Computed values

Q: What does DFT-LDA give for Hg7SeSTe5 (Cm) (-0.75% biaxial strain in the (001) plane)?
A: The strain-induced change in total energy is 0.873 meV atom⁻¹ and the half-trace of the in-plane stress tensor (compression negative) is -0.579 GPa.

Task: estimate the MACE-MPA-0+D3(BJ) (machine-learned potential) result for SrTiGeO5 (P21/c) (-1.2% biaxial strain in the (001) plane).
Answer: strain-induced change in total energy 2.619 meV atom⁻¹ and half-trace of the in-plane stress tensor (compression negative) -2.774 GPa

Task: estimate the optB88-vdW result for hafnium nitride chloride (R-3m) (+1% (0001) biaxial strain).
Answer: strain-induced change in total energy 2.631 meV atom⁻¹ and half-trace of the in-plane stress tensor (compression negative) 2.453 GPa

Task: estimate the BKS (force field) result for coesite (silica) (C2/c) (+2.25% biaxial strain parallel to (001), zero out-of-plane strain).
Answer: strain-induced change in total energy 11.23 meV atom⁻¹ and half-trace of the in-plane stress tensor (compression negative) 6.805 GPa

Task: estimate the r2SCAN meta-GGA result for α-germanium nitride (-1.6% (0001) biaxial strain).
Answer: strain-induced change in total energy 7.549 meV atom⁻¹ and half-trace of the in-plane stress tensor (compression negative) -6.150 GPa

Q: What does DFT (PBEsol) give for cubic cesium lead bromide (-3% axial strain in the [110] direction)?
A: The strain-induced change in total energy is 1.704 meV atom⁻¹ and the uniaxial stress (+ tensile, − compressive) is -0.441 GPa.

Task: estimate the SevenNet-l3i5+D3(BJ) (machine-learned potential) result for Hf3Ti3N4O6 (Cm) (+2.4% biaxial strain parallel to (001), zero out-of-plane strain).
Answer: strain-induced change in total energy 19.52 meV atom⁻¹ and half-trace of the in-plane stress tensor (compression negative) 9.648 GPa

Q: What does DFT (PBEsol) give for Ti4Nb3Al9 (P4/mmm) (-2% biaxial strain in the (001) plane) (remark: doubtful)?
A: The strain-induced change in total energy is 9.794 meV atom⁻¹.

Task: estimate the PET-OMat-S (machine-learned potential) result for TiNb3C2N2 (P3m1) (+0.5% biaxial strain in the (0001) plane).
Answer: strain-induced change in total energy 0.946 meV atom⁻¹ and half-trace of the in-plane stress tensor (compression negative) 2.746 GPa

Q: What does SevenNet-l3i5 (machine-learned potential) give for PbCdF4 (P4/mmm) (-1.5% axial strain in the [110] direction)?
A: The strain-induced change in total energy is 1.039 meV atom⁻¹ and the uniaxial stress (+ tensile, − compressive) is -1.392 GPa.

Q: What does PET-OMat-S (machine-learned potential) give for HfW2Ti5C8 (C2/m) (+2.25% shear strain between [010] and [001])?
A: The strain-induced change in total energy is 3.117 meV atom⁻¹ and the stress in shear is 4.191 GPa.

Q: What does SevenNet-l3i5 (machine-learned potential) give for chalcopyrite CuInSe2 (I-42d) (+3% biaxial strain in the (001) plane)?
A: The strain-induced change in total energy is 7.541 meV atom⁻¹ and the half-trace of the in-plane stress tensor (compression negative) is 1.550 GPa.

Q: What does PET-MAD-S 1.6 (machine-learned potential) give for a sheet of NbW3S8 (+1.2% uniaxial strain along a shortest lattice vector)?
A: The strain-induced change in total energy is 1.862 meV atom⁻¹ and the 2D uniaxial stress σ (positive in tension) is 1.494 N/m.

Q: What does PET-OMAD-S (machine-learned potential) give for TiNbN2 (P-6m2) (+3% uniaxial strain along [0001])?
A: The strain-induced change in total energy is 12.44 meV atom⁻¹ and the uniaxial stress (+ tensile, − compressive) is 13.62 GPa.

Q: What does DFT (PBE) give for Sr2ScTaO6 (P4/mmm) (shear strain of +1.8% between the [110] and [001] directions)?
A: The strain-induced change in total energy is 0.907 meV atom⁻¹ and the stress in shear is 1.197 GPa.

Q: What does DFT (PBE) give for 3C-silicon carbide (F-43m) (shear strain of +1.5% between the [001] and [110] directions)?
A: The strain-induced change in total energy is 1.772 meV atom⁻¹ and the stress in shear is 3.607 GPa.

Q: What does CHGNet 0.3.0 (machine-learned potential) give for GaAlN2 (P3m1) (+2% uniaxial strain along [0001])?
A: The strain-induced change in total energy is 3.237 meV atom⁻¹ and the uniaxial stress (+ tensile, − compressive) is 4.600 GPa.

Q: What does DFT (PBEsol) give for La2Ru3Fe3Si4 (P2/m) (-0.5% uniaxial strain along [010]) (remark: doubtful)?
A: The strain-induced change in total energy is 0.270 meV atom⁻¹.

Q: What does DFT (PBEsol) give for Ge2BiSbTe5 (Cm) (+0.8% biaxial strain in the (001) plane)?
A: The strain-induced change in total energy is 1.080 meV atom⁻¹ and the half-trace of the in-plane stress tensor (compression negative) is 0.764 GPa.

Task: estimate the MACE-MPA-0 (machine-learned potential) result for La4YLuO9 (Cm) (+0.5% (100) biaxial strain).
Answer: strain-induced change in total energy 0.106 meV atom⁻¹ and half-trace of the in-plane stress tensor (compression negative) 0.218 GPa

Task: estimate the MACE-MPA-0 (machine-learned potential) result for L12 PdPt3 (shear strain of +2.4% between the [110] and [001] directions).
Answer: strain-induced change in total energy 2.228 meV atom⁻¹ and stress in shear 1.918 GPa

Task: estimate the MACE-MPA-0 (machine-learned potential) result for Sr3AlNbO7 (I4mm) (+1% biaxial strain parallel to (001), zero out-of-plane strain).
Answer: strain-induced change in total energy 2.701 meV atom⁻¹ and half-trace of the in-plane stress tensor (compression negative) 3.057 GPa

Q: What does PET-OMat-S (machine-learned potential) give for HfZrMo2N4 (P-6m2) (-2% (0001) biaxial strain)?
A: The strain-induced change in total energy is 16.30 meV atom⁻¹ and the half-trace of the in-plane stress tensor (compression negative) is -12.34 GPa.

Q: What does MACE-MPA-0 (machine-learned potential) give for Cr3P (I-4) (+1.5% (001) biaxial strain) (remark: doubtful)?
A: The strain-induced change in total energy is 5.729 meV atom⁻¹ and the half-trace of the in-plane stress tensor (compression negative) is 5.283 GPa.